Simulation summary

An O atom (bonded to 1 In, 1 Ga and 1 Zn; 2.85 Å from the defect) at an O vacancy holding two H (charge +2; as one H on metal and a hydroxyl; the missing O was bonded to 2 In, 1 Ga and 1 Zn; nearest metals In at 2.0 Å, Zn at 2.1 Å, Ga at 2.3 Å, In at 2.8 Å and Zn at 3.2 Å) in InGaZnO4 in the amorphous phase was studied in HSE06 on r2SCAN geometries (remark: such values missed their lab check; a learned potential made the glass), where its ¹⁷O C_Q equals 5.14 MHz.